r²SCAN + T-matrix and Boltzmann transport run on 4H-SiC [P63mc], interstitial Co, 4H polytype, charge +1, 2 unpaired electrons, no free-carrier scattering, 1e20 defects/cm³, averaged over directions (remark: this method missed its lab check on dopants that give free carriers; the defect's scattering is probably a little low; leaves out scattering by the defect's spin or reorientation) finished: lattice thermal conductivity at 300 K (free paths limited by boundaries to 20 nm) = 24.6 W/(m K), lattice thermal conductivity at 300 K (free paths limited by boundaries to 100 nm) = 52.1 W/(m K), lattice thermal conductivity at 300 K (free paths limited by boundaries to 1000 nm) = 92.9 W/(m K)
PBEsol (partly with r²SCAN force constants) + T-matrix and Boltzmann transport run on beta-Ga2O3 [C2/m], interstitial C, charge +4, no free-carrier scattering, averaged over directions (remark: the same calculation in r2SCAN missed its lab check on dopants that give free carriers; the defect's scattering is probably a little low; rough, as a distortion around the defect is nearly unstable) finished: lattice thermal conductivity at 300 K (1e17 defects/cm³) = 16.9 W/(m K), lattice thermal conductivity at 300 K (1e18 defects/cm³) = 16.7 W/(m K), lattice thermal conductivity at 300 K (1e19 defects/cm³) = 14.8 W/(m K), lattice thermal conductivity at 300 K (1e20 defects/cm³) = 8.74 W/(m K), lattice thermal conductivity at 300 K (1e21 defects/cm³) = 3.32 W/(m K)
HSE06 (partly with r²SCAN force constants) + T-matrix and Boltzmann transport run on beta-Si3N4 [P63/m], B on Si's site, neutral, 1 unpaired electron, 1e20 defects/cm³, averaged over directions (remark: the same calculation in r2SCAN missed its lab check; leaves out scattering by the defect's spin or reorientation; this method makes the pure crystal's conductivity far too high) finished: lattice thermal conductivity at 300 K (free paths limited by boundaries to 20 nm) = 20.6 W/(m K), lattice thermal conductivity at 300 K (free paths limited by boundaries to 100 nm) = 47.6 W/(m K), lattice thermal conductivity at 300 K (free paths limited by boundaries to 1000 nm) = 98.5 W/(m K)